When half-Heusler LiAlSn is calculated with PBEsol, the E_form is -0.20 eV per atom.

We ran HSE06 on Y6Zn4GaSn (C2/m, #12) and found that its E_form is -0.54 eV per atom.